r²SCAN ΔSCF on r²SCAN+rVV10 geometries gives a surface Ta atom (bonded to 2 H and 10 Ta; level with the adsorbate-free surface's top heavy atom; one of 3 alike) beside reacted trisilylamine (split into H3NSi3 (on Ta) and 6 × H (on Ta)) on bare Ta(110) (coverage 0.81 per nm²) (remark: its lab check passed, but had no case like this; other products may be lower) a core-level Ta 4f7/2 binding energy (from the Fermi level, calibrated to one measured line) of 22.01 eV, a core-level Ta 4f7/2 binding-energy shift (relative to the substrate's own line) of 0.44 eV, an initial-state part of the Ta 4f7/2 shift (relative to the substrate's own line) of 0.49 eV and a final-state (screening) part of the Ta 4f7/2 shift (relative to the substrate's own line) of -0.05 eV.
PBEsol ΔSCF on r²SCAN+rVV10 geometries gives a Ta atom (bonded to 5 N) of intact adsorbed Ta(NMe2)5 on bare NiSi(010), in the setting Pnma, whose b is the shortest axis (coverage 0.44 per nm²) (remark: its lab check passed, but had no case like this; the thin slab distorts; the surface is metastable, as it has a lower form; its calibration, in a metal, may not carry over; at best metastable, as a reacted form is lower; less sure for a transition metal in a compound) a core-level Ta 4f7/2 binding energy (from the Fermi level, calibrated to one measured line) of 24.75 eV.
r²SCAN ΔSCF on r²SCAN+rVV10 geometries predicts that a surface Ta atom (bonded to 5 N, and to O of the adsorbate; 0.6 Å below the adsorbate-free surface's top heavy atom; one of 4 alike) beside intact adsorbed dicobalt hexacarbonyl tert-butylacetylene on TaN(100) (cubic, clean, distorted) (0.65 nm⁻² coverage) (remark: its lab check passed, but had no case like this; the thin slab distorts; the surface is metastable, as it has a lower form; a lower magnetic state wasn't used; partly dissociated, with a bond stretched by over 18%; the slab is probably too thin, so it may be 0.4 eV off; its calibration, in a metal, may not carry over) has a core-level Ta 4f7/2 binding energy (from the Fermi level, calibrated to one measured line) of 24.07 eV.
PBEsol ΔSCF on r²SCAN+rVV10 geometries gives a Ta atom (in a molecule with no bond to the surface; bonded to 5 N) of intact adsorbed Ta(NMe2)5 on β-Si$_{3}$N$_{4}$(0001) surface with 6.0 NH$_{2}$ and 6.0 NH groups per nm² (0.67 nm⁻² coverage) (remark: its lab check passed, but had no case like this; its calibration, in a metal, may not carry over; less sure for a transition metal in a compound) a core-level Ta 4f7/2 binding energy (from the vacuum level of the adsorbate-free surface, calibrated to one measured line) of 28.12 eV.